compound & space group & case & functional & remark & result & measured \\
\hline
VC & Cmcm & - & DFT-HSE06 & doubtful: it relaxed to a cell whose proportions differ from the given one's by over 8% & density of states within about 0.2 eV of the Fermi energy 0.335 states/eV per atom; average band velocity magnitude at E_F 6.445 10⁵ m/s & - \\
Li2PbF6 & P-31m & - & TM & - & formation energy -2.52 eV per atom & - \\
Al5Sb3As2 & Cm & (001) in-plane biaxial strain of +0.75% & DFT-PBEsol & - & lowest zone-centre optic mode frequency (negative when imaginary) 57.39 cm⁻¹ & - \\
YTlSSe & P-6m2 & -1.2% uniaxial strain along [0001] & DFT-PBEsol & without LO-TO splitting & highest Γ-point phonon frequency 278 cm⁻¹ & - \\
Ta4GaSi & I422 & - & DFT-HSE06 & - & theoretical VBM–CBM gap 0.00 eV & - \\
MgZn3S3Te & P3m1 & - & evGW@r2SCAN & - & theoretical smallest direct gap 1.841 eV & - \\
MnIr2 & Cmmm & - & DFT-r2SCAN & without LO-TO splitting & highest Γ-point phonon frequency 260 cm⁻¹ & - \\
Sc2ZnAl3 & R-3m & (0001) in-plane biaxial strain of +0.75% & DFT-HSE06 & without LO-TO splitting & highest Γ-point phonon frequency 426 cm⁻¹ & - \\
stannite-type copper zinc germanium sulfide & - & uniaxial [001] strain of +0.8% & MACE-MPA-0+D3(BJ) (machine-learned potential) & - & lowest zone-centre optic mode frequency (negative when imaginary) 72.82 cm⁻¹ & - \\
Sr2YNbO6 & C2/m & - & vdW-DF-cx & doubtful & m_e* 0.77 m_e & - \\
LaTeF & C2/m & - & CAM-B3LYP+SOC & - & theoretical VBM–CBM gap 3.97 eV & - \\
V2InC & P6_3/mmc & - & DFT-PBEsol & - & atomic volume 13.0 Å³ per atom & - \\
VRuIrGa & F-43m & 4.5 GPa & DFT-HSE06 & - & theoretical VBM–CBM gap 0.00 eV & - \\
CaMgAu2Si & I-4m2 & - & MACE-MPA-0 (machine-learned potential) & - & atomic volume 20.9 Å³ per atom & - \\
Fe4SbAs & Imma & - & DFT-r2SCAN & - & atomic volume 15.3 Å³ per atom & - \\
K2CaHfS4 & P2/m & - & BEEF-vdW & - & atomic volume 25.3 Å³ per atom & - \\
Zr3TiSi4 & Pm & - & DFT-r2SCAN & - & unit-cell parameter a 5.246 Å; unit cell dimension b 3.755 Å; c lattice constant 6.898 Å; density 5.302 g/cm^3; average nearest-neighbor distance ⟨d_NN⟩ 2.571 Å; lattice parameter β (conventional cell) 90.58 deg & - \\
Pd2HfGe2 & I4/mmm & - & DFT-HSE06 & - & atomic volume 16.8 Å³ per atom & - \\
CdHgSeTe & R3m & +3% biaxial strain in the (0001) plane, other dimensions held & DFT-r2SCAN & - & lowest zone-centre optic mode frequency (negative when imaginary) 20.22 cm⁻¹ & - \\
MgMnTeO6 & P312 & - & DFT-PBEsol & not the ground state & largest atomic spin magnetic moment 2.464 Bohr magnetons & - \\
Ge5Si3 & R3m & uniaxial [11-20] strain of -1.2% & PET-OMAD-S (machine-learned potential) & - & lowest zone-centre optic mode frequency (negative when imaginary) 53.20 cm⁻¹ & - \\
distrontium cuprate (Sr2CuO3) & Immm & (001) in-plane biaxial strain of -1.2% & HSE12 & - & density of states within about 0.2 eV of the Fermi energy 0.080 states/eV per atom; E_strained − E_unstrained 2.469 meV per atom; mean in-plane stress σ_∥ (positive = tensile) -2.347 GPa & - \\
La3AuS6 & P-1 & (001) in-plane biaxial strain of -1.2% & DFT-HSE06 & - & unit-cell parameter a 4.509 Å; unit cell dimension b 6.767 Å; c lattice constant 8.664 Å; density 5.205 g/cm^3; average nearest-neighbor distance ⟨d_NN⟩ 2.595 Å; minimum first-shell distance around S 2.352 Å & - \\
NbPt & P4/mmm & constrained to the NbRh lattice & HISS & without LO-TO splitting & highest Γ-point phonon frequency 240 cm⁻¹ & - \\
RbAgH2Cl4 & I222 & - & PBEsol+D3 & - & m_e* 0.45 m_e & - \\
SrCaCo4Ge4 & Cmmm & - & DFT-PBEsol & - & elastic Debye temperature θ_D 405.6 K & - \\
CsK2Au3 & P4/mmm & - & DFT-r2SCAN & - & density 6.742 g/cm^3; average nearest-neighbor distance ⟨d_NN⟩ 3.440 Å; unit-cell parameter a 4.059 Å; c lattice constant 11.99 Å; mean bond length between the K site and its 8 nearest neighbours 3.406 Å & - \\
Rh2Ni3 & I4/mmm & - & DFT-HSE06 & doubtful: the cell isn't fully relaxed & net spin moment 1.06 Bohr magnetons per atom & - \\
TiMoS2Te2 & P3m1 & - & HSE06+D3(BJ) & - & theoretical VBM–CBM gap 0.18 eV & - \\
CaMgGe2Al & I-4m2 & - & DFT-r2SCAN & - & room-temperature resistivity 44.4 μΩ cm & - \\
ZrRhPdCu & Pmmm & - & PET-OMat-S (machine-learned potential) & without LO-TO splitting & highest Γ-point phonon frequency 211 cm⁻¹ & - \\
MnZnSe2 & P-4m2 & - & r2SCAN+rVV10 & not the ground state & bulk modulus B_0 26 GPa & Zn0.5Mn0.5Se (alloy): bulk modulus 55 GPa (ultrasonic) \\